DFT results

Ca$_4$Ni$_2$CuC$_5$ [#12]
functional: DFT-r2SCAN
E$_{form}$: -0.23 eV atom⁻¹